{"compound": "O3SnZn", "space_group": "P2/c", "system": "-3% biaxial strain in the (001) plane", "method": "HSEsol", "calculated bandgap energy [eV]": 1.0, "experiment": "O3SnZn (phase not stated): band gap 3.5 eV (1e+20 carriers per cm³)"}